DFT results

Calculations on NH2(ad) on a Ru(0001) slab preloaded with 2.5 acac ligands per nm² (1.59 nm² cell, acac: acetylacetonate) with rev-vdW-DF2 (remark: this method missed its lab check on clean surfaces; the clean surface's cell may differ in width) yield an adsorption energy penalty vs. the clean surface (positive = weaker binding) of 0.04 eV. With transition-state theory on r2SCAN-D4//PBE0-D3(BJ) with Lindemann falloff, we obtain for the gas-phase reaction HN(CH3)2 → CH3NCH2 + H2 (remark: the same calculation in ωB97M-V missed its lab check on main-group rates) a log10(k/s⁻¹) at 300 °C and 100 Pa N2 of -23.1. With ωB97M-V//ωB97X-D3(BJ), we obtain for the RhH + PF3 dissociation channel of the isolated RhH(PF3) molecule (remark: not checked against measurements) a bond dissociation energy at 0 K of 1.91 eV. Calculations on 4-atom Sn cluster on the W(110) surface (lowest-energy non-flat-lying structure) with r2SCAN+rVV10 yield a minimum Sn–Sn distance within the cluster of 2.91 angstrom, a closest contact with a surface W atom of 2.68 angstrom, a qB(cluster) of -0.10 e, a net Hirshfeld spin moment of the cluster of 0.0 Bohr magnetons and a cluster–support adhesion energy, E_adh (gas-phase cluster fixed in the adsorbed geometry as reference, positive for binding) of 9.71 eV. With LAK on r2SCAN geometries, we obtain for an O atom (bonded to 1 In and 2 Ga; 2.65 Å from the defect) at an O vacancy holding two H (charge 0; as two H on metals; the missing O was bonded to 1 In, 1 Ga and 2 Zn; nearest metals Ga at 1.8 Å, Zn at 2.0 Å, In at 2.2 Å, Zn at 2.3 Å and In at 3.6 Å) in InGaZnO4 quenched into the amorphous state at 270 K ps⁻¹ (remark: such values missed their lab check; a learned potential made the glass) a C_Q(¹⁷O) of 5.89 MHz. With ωB97X-D3(BJ), we obtain for the TS for the gas-phase reaction of H2O with Si(OCH3)(OSiH3)3 to give Si(OH)(OSiH3)3 and CH3OH (singlet path; second reactant: a molecular model of a methoxy group; surface modeled: silica) an interatomic distance R(H-O) of the cleaving bond of 1.00 angstrom, a MBO of the breaking H–O bond of 0.88, an interatomic distance R(C-O) of the cleaving bond of 2.39 angstrom, a MBO of the breaking C–O bond of 0.13, an interatomic distance R(H-O) of the incipient bond of 4.13 angstrom and a MBO(H···O) for the bond being formed of 0.00. Calculations on the initial uptake of bis(ethylcyclopentadienyl)ruthenium after the inhibitor (dimethylamino)trimethylsilane (100 Pa; a layer with a one-molecule gap in each cell wherever it stays) on bare Ru(0001) versus 4H-SiC(0001), with one OH on each top Si atom (precursor at 10 Pa) with transition-state theory on r2SCAN+rVV10 (no better than guessing on published processes) (remark: this method missed its lab check on sticking probabilities; first steps on ideal surfaces, not a film's selectivity; this approach missed its lab check on selectivity; uptake on Ru(0001) may be too high; uptake on hydroxylated SiC may be too high) yield a log₁₀ of the uptake-rate ratio of Ru(0001) to hydroxylated SiC at 150 °C of 31.0, a log₁₀ of the uptake-rate ratio of Ru(0001) to hydroxylated SiC at 250 °C of 26.3 and a log₁₀ of the uptake-rate ratio of Ru(0001) to hydroxylated SiC at 350 °C of 23.0. Calculations on polar orthorhombic (Pca2_1) Hf0.5Zr0.5O2, La on 6.25% of cation sites, Y on 6.25% of cation sites, compensating O vacancies on 3.12% of O sites (zero stress, one Hf14Zr14La2Y2O62 SQS supercell, best unconstrained minimum-energy path found for switching 32 f.u.) with r2SCAN+rVV10 (remark: not checked against measurements; the saddle is unconfirmed) yield a ferroelectric switching barrier of 68.4 meV per formula unit. With HSE06, we obtain for a nearest-neighbor N_S–N_S pair on opposite sides of a free-standing 2H-MoS2 monolayer (remark: not checked against measurements) an E_f(q=0), references N2 gas and α-S of 3.87 eV. With r2SCAN + T-matrix and Boltzmann transport, we obtain for a H-for-O substitution (H_O) in zinc oxide (defects of charge +1 at 1×10²⁰ cm⁻³, no scattering by free electrons or holes, mean over crystal directions) (remark: this method missed its lab check on dopants that give free carriers; the defect's scattering is probably a little low; rough, as an atom is too loosely held to be harmonic) a κL at 200 K of 35.9 W m-1 K-1, a κL at 400 K of 20.8 W m-1 K-1 and a κL at 600 K of 14.3 W m-1 K-1. With r2SCAN-D4//ωB97X-D3(BJ), we obtain for the gas-phase reaction CH3C(O)OH + Si(O)(OSiH3)2 → Si(OH)(OSiH3)2(OC(O)(CH3)) (second reactant: a molecular model of a silanone, which is an Si=O; surface modeled: silica) (remark: not checked against measurements) a ΔH of reaction at 298 K of -298.6 kJ/mol. Calculations on EtNH2 adsorbed on bare Si(100), with buckled dimers (p(2×2)) (molecular adsorption, coverage 0.85 nm⁻²) with r2SCAN+rVV10 yield a deformation energy of the substrate of 0.20 eV, a deformation energy of the adsorbate of 0.04 eV, an interaction energy of adsorbate and substrate frozen in their adsorbed geometries of -2.25 eV and a nonlocal dispersion component of E_ads of -0.24 eV. Calculations on the aqueous oxidation of the Si-H bond of Si(OSiH3)3-H (a cluster model of silicon's native oxide) by H2O2 with NH3 (+3 explicit H2O, [preassociated etchant] = 1 M, stepwise oxidation) with ωB97M-V/C-PCM//B3LYP-D4 (remark: this method missed its lab check) yield a Gibbs energy of activation at 25 °C taken as the largest increase from the reactants or any preceding minimum of 92.7 kJ/mol and a common logarithm of the transition-state theory (TST) rate per bond per second with 1 molar pre-associated etchant at 25 °C of -3.4. Calculations on gaseous Zn(OtBu)2⁺ (doublet, cation of: bis(tert-butoxo)zinc) with ωB97X-D3(BJ) yield a zero-point energy correction of 6.807 eV. Calculations on Cr at an interstitial site (Cr_i) in cubic diamond (carbon) (neutral charge state) with PBEsol (remark: its small supercell probably lowers the symmetry; from a small supercell, whose images affect the defect strongly) yield a d(Cr–C) for the nearest C atom among the neighbours of Cr and of its original site of 1.73 angstrom, a length of each of the 2nd through 3rd shortest Cr–C contacts, counting neighbors of Cr and of its unrelaxed position of 1.77 angstrom, an interatomic distance between Cr and the 4th nearest of the carbon atoms neighboring it or its starting position of 1.80 angstrom, an interatomic distance between Cr and the 5th nearest of the carbon atoms neighboring it or its starting position of 1.90 angstrom, an interatomic distance between Cr and the 6th nearest of the carbon atoms neighboring it or its starting position of 1.90 angstrom and an interatomic distance between Cr and the 7th nearest of the carbon atoms neighboring it or its starting position of 1.94 angstrom. Calculations on an F atom (bonded to Si of the surface) of reacted F2 (split into CH3F (with CH3 from the slab, with no bond to the surface) and F (on Si)) on α-cristobalite-type SiO2(101) with 4.9 CH3/nm² attached to surface silicon atoms (0.61 nm⁻² coverage) with HSE06 ΔSCF on r2SCAN+rVV10 geometries (remark: its lab check passed, but had no case like this; other products may be lower) yield a F 1s core ionization energy (relative to the vacuum level of the surface with no adsorbate, calibrated using one experimental peak) of 691.60 eV.